Formula & Space group & Case & Method & Quadrupole coupling eQVzz/h of ¹⁷O [MHz] & Net spin on the atom (in its Voronoi cell) [electrons] \\
\hline
α-quartz SiO2 & #154 & Ir at an interstitial site (Ir_{i}), charge +2, spin 1/2, about C1 symmetry, nucleus: O with 2 Si at 1.68 to 1.69 Å and 1 Ir at 2.07 Å, 2.07 Å from the atom with the most spin & r2SCAN on HSE06 geometries & 6.25 & 0.003 \\